Calculations on the reaction Ru(CO)3(tmm·H)* + H2 → Ru(CO)2(tmm·H)(H2)* + CO on amorphous MoO3 with 4.1 OH per nm² (a model of molybdenum's native oxide), carrying the product of O-H* + Ru(tmm)(CO)3 → O-Ru(CO)3(tmm·H)* (1.46 nm² cell) with ωB97M-V//r²SCAN+rVV10 (remark: not checked against measurements; one patch of a glass that a learned potential made; the ligand could probably leave far faster unaided) yield an apparent barrier (transition state vs. separated reactants) of 1.22 eV. With rev-vdW-DF2//r²SCAN+rVV10, we obtain for the reaction HfCl4 → HfCl3* + Cl* at a full inhibitor layer of aniline (bound by aniline + OH* → C6H6N* + H2O; 4.9 per nm²), less one molecule per cell, on hydroxylated wz-ZnO(0001) slab with a bridging OH surface density of 5.6 nm⁻² (1.44 nm² cell) (remark: not checked against measurements; from a constrained structure, not a true saddle; the polar slab has an unscreened field; the top may be a constrained point on the way into the layer) an apparent barrier (transition state vs. separated reactants) of 0.71 eV. With optB88-vdW//r²SCAN+rVV10, we obtain for the reaction [C6H5N]H* + Hf(OiPr)4 → [C6H5N]Hf(OiPr)3* + iPrOH (Hf(OiPr)4 = tetraisopropoxohafnium) at a full inhibitor layer of aniline (bound by aniline → C6H6N* + ½ H2; 2.7 per nm²) on W(110) (clean surface) (1.48 nm² cell) (remark: not checked against measurements; an unconfirmed saddle) an apparent barrier (transition state vs. separated reactants) of -0.53 eV and an activation energy from the adsorbed state of 1.09 eV. Calculations on the reaction O-[C3H9Si]* + Hf(NMe2)4 → O-Hf(NMe2)3* + [C3H9Si]NMe2 (Hf(NMe2)4 = tetrakis(dimethylamido)hafnium) at a full inhibitor layer of (dimethylamino)trimethylsilane (bound by SiMe3(NMe2) + H* → SiC3H9* + C2H7N; 3.3 per nm²), less one molecule per cell, on Si0.5Ge0.5(100) with OH on each dimer's Si and H on its Ge, on alternate sides of the row (1.22 nm² cell) with optB88-vdW//r²SCAN+rVV10 (remark: not checked against measurements; from a constrained structure, not a true saddle; one random arrangement of the alloy) yield an apparent barrier (transition state vs. separated reactants) of 1.33 eV and an activation energy from the adsorbed state of 2.39 eV. With HSE06-D3(BJ)//r²SCAN+rVV10, we obtain for the reaction O-[C3H9Si]* + ZnEt2 → O-ZnEt* + [C3H9Si]Et (ZnEt2 = diethylzinc) at a full inhibitor layer of (dimethylamino)trimethylsilane (bound by SiMe3(NMe2) + H* → SiC3H9* + C2H7N; 2.7 per nm²), less one molecule per cell, on OH-terminated amorphous Al2O3 (7.2 OH nm⁻²) (1.11 nm² cell) (remark: not checked against measurements; one patch of a glass that a learned potential made; the slab has a lower form) an apparent barrier (transition state vs. separated reactants) of 1.19 eV, an activation energy from the adsorbed state of 2.44 eV, a ΔE_rxn (separated reactants → adsorbed products) of -0.11 eV and a reaction energy including product desorption, relative to the separated reactants of 0.56 eV. Calculations on the reaction Ru(EtCp)2 → C14H17Ru* + H* (by C-H scission, on the surface's metal atoms; Ru(EtCp)2 = bis(ethylcyclopentadienyl)ruthenium) at a full inhibitor layer of (dimethylamino)trimethylsilane (bound by SiMe3(NMe2) → SiC3H9* + C2H6N*; 1.1 per nm²), less one molecule per cell, on Mo(110) + (2×1)-O(3-fold hollow) at θ = 1/2 (1.82 nm² cell) with optB88-vdW//r²SCAN+rVV10 (remark: not checked against measurements) yield an apparent barrier (transition state vs. separated reactants) of -0.32 eV, an activation energy from the adsorbed state of 0.98 eV, a shift of the transition-state energy by the inhibitor, inhibited less uninhibited surface, each at its best site of 0.07 eV and a ΔE_rxn (separated reactants → adsorbed products) of -1.07 eV. With rev-vdW-DF2//r²SCAN+rVV10, we obtain for the reaction [C3H7O]* + Hf(NMe2)4 → NMe2* + [C3H7O]Hf(NMe2)3 (Hf(NMe2)4 = tetrakis(dimethylamido)hafnium) at a full inhibitor layer of isopropanol (bound by iPrOH + OH* → C3H7O* + H2O; 5.0 per nm²) on OH-terminated amorphous HfO2 (6.7 OH nm⁻²) (1.19 nm² cell) (remark: not checked against measurements; from a constrained structure, not a true saddle; one patch of a glass that a learned potential made; the top may be a constrained point on the way into the layer) an apparent barrier (transition state vs. separated reactants) of 1.92 eV. Calculations on the reaction Ru(tmm)(CO)3 → Ru(tmm)(CO)2* + CO* (Ru(tmm)(CO)3 = tricarbonyl(trimethylenemethane)ruthenium) at a full inhibitor layer of acetone (bound by acetone → C3H5O* + ½ H2; 4.4 per nm²), less one molecule per cell, on Ru(0001) (clean surface) (1.57 nm² cell) with rev-vdW-DF2//r²SCAN+rVV10 (remark: not checked against measurements; a lower path may exist; from a constrained structure, not a true saddle; the inhibitors move aside, over an unknown barrier; the top may be a constrained point on the way into the layer) yield an apparent barrier (transition state vs. separated reactants) of 0.24 eV and a shift of the transition-state energy by the inhibitor, inhibited less uninhibited surface, each at its best site of 3.58 eV. Calculations on the reaction [C2H5O]* + MoCl5 → Cl* + [C2H5O]MoCl4 at a full inhibitor layer of ethanol (bound by EtOH + OH* → C2H5O* + H2O; 3.4 per nm²), less one molecule per cell, on amorphous WO3 with 4.1 OH per nm² (a model of tungsten's native oxide) (1.46 nm² cell) with r²SCAN+rVV10 (remark: not checked against measurements; a higher saddle may lie on the way; a lower path may exist; an unconfirmed saddle; one patch of a glass that a learned potential made) yield an apparent barrier (transition state vs. separated reactants) of 0.83 eV and an activation energy from the adsorbed state of 1.89 eV. Calculations on the reaction O-H* + NiCp2 → O-Ni(C5H5)* + CpH (NiCp2 = bis(cyclopentadienyl)nickel) at a full inhibitor layer of (dimethylamino)trimethylsilane (bound by SiMe3(NMe2) + H* → SiC3H9* + C2H7N; 2.8 per nm²) on OH-terminated amorphous SiO2 (4.1 OH nm⁻²) (1.45 nm² cell) with HSE06-D3(BJ)//r²SCAN+rVV10 (remark: not checked against measurements; one patch of a glass that a learned potential made; the slab has a lower form) yield an apparent barrier (transition state vs. separated reactants) of 2.27 eV, an activation energy from the adsorbed state of 2.86 eV, a shift of the transition-state energy by the inhibitor, inhibited less uninhibited surface, each at its best site of 2.14 eV, a ΔE_rxn (separated reactants → adsorbed products) of 1.29 eV and a reaction energy including product desorption, relative to the separated reactants of 1.09 eV. Calculations on the reaction [C4H9S]* + Hf(NMe2)4 → NMe2* + [C4H9S]Hf(NMe2)3 (Hf(NMe2)4 = tetrakis(dimethylamido)hafnium) at a full inhibitor layer of butanethiol (bound by BuSH + OH* → C4H9S* + H2O; 5.8 per nm²) on hydroxylated hexagonal La2O3(0001) (10.0 OH/nm²) (1.20 nm² cell) with optB88-vdW//r²SCAN+rVV10 (remark: not checked against measurements; from a constrained structure, not a true saddle; the slab has a lower form; the surface has many forms, and lower ones may exist) yield an apparent barrier (transition state vs. separated reactants) of 9.16 eV and an activation energy from the adsorbed state of 10.02 eV. With r²SCAN+rVV10, we obtain for the reaction [C6H6N]* + AlCl3 → Cl* + [C6H6N]AlCl2 at a full inhibitor layer of aniline (bound by aniline → C6H6N* + ½ H2; 5.4 per nm²) on Cu(111) (clean surface) (1.48 nm² cell) (remark: not checked against measurements; a lower path may exist; a surface atom is drawn up, over an unknown barrier; an inhibitor lifts off the surface, over an unknown barrier; from a constrained structure, not a true saddle; includes a rearrangement of the surface) an apparent barrier (transition state vs. separated reactants) of 2.02 eV and an activation energy from the adsorbed state of 2.85 eV.